Calculated properties

When ClF₃ adsorbed on amorphous HfO₂ with 6.7 F per nm² (coverage 0.84 per nm², reacted: split into F2Cl (on Hf) and F (on Hf), 1 Cl-F bond opened) is calculated with r²SCAN+rVV10 (remark: not checked against measurements; one small patch, and a learned potential made the glass; the surface is metastable, as it has a lower form; other products may be lower), the E_ads for reactive adsorption from the gas phase (negative if exothermic) is -2.83 eV.